Calculated properties

Crystal  Space group  Case  Method  Defect formation enthalpy ΔHf [eV]
BaPd2PSb  I4/mmm, No. 139  neutral Pd vacancy (next to 4 Sb), 30-atom cell, from the pure elements  DFT-r2SCAN  1.1